Computed values

Q: What does harmonic transition-state theory on optB88-vdW//rev-vdW-DF2 give for SiH2I2* → SiH2I* + I* on tetragonal MoSi2(112), Si-terminated, 4.0 PF3 nm⁻² precoverage (1.24 nm² cell) (remark: the same calculation in rev-vdW-DF2 missed its lab check on clean surfaces' barriers; the layer has a lower arrangement that the search missed; the surface itself rearranges; counts from the reactant's rearranged layer; the top may be too high, as its layer is in a higher form than the reactant's; the search may have missed a lower arrangement of the layer; any barrier to entering the layer is left out; only an estimate, as no saddle converged)?
A: The base-10 logarithm of the reaction probability per incident gas molecule at 300 °C, if not blocked by the layer is -3.1.

Task: estimate the r2SCAN on HSE06 geometries result for As on Ge's site next to Si on Ge's site in rutile GeO2 (space group P42/mnm) (charge 0, spin 1/2, about C2v symmetry, nucleus: Ge with 6 O at 1.87 to 1.92 Å, 2.93 Å from the atom with the most spin) (remark: this charge is never the stable one; the sign means little, as η is near 1).
Answer: ⁷³Ge NQCC (eQV_zz/h) 16.6 MHz

Task: estimate the HSE06 ΔSCF on r2SCAN geometries result for an O atom (neighbours Ga at 1.83 Å (which has 4 O), Ga at 1.92 Å (4 O), Ga at 1.98 Å (5 O); 1.82 Å from the defect) at an O vacancy (charge +2; the missing O was bonded to 3 Ga; nearest metals Ga at 2.0 Å, Ga at 2.2 Å, Ga at 2.6 Å, Ga at 3.1 Å and Ga at 3.4 Å) in amorphous Ga2O3 (remark: not checked against measurements; a learned potential made the glass; without the cell's charged background, about 0.2 eV higher per unit of positive charge).
Answer: oxygen 1s core-level binding energy minus its mean value in the film without defects 0.67 eV

Task: estimate the PBEsol + defect scattering theory result for Cl at a vacancy of Cu near Cu on Al's site in Al3Cu2 (space group P-3m1, no. 164) (replacing one 1a Al atom) (remark: not checked against measurements).
Answer: isotropic average of the dilute-limit defect resistivity per at.% 31.6 μΩ cm per at.%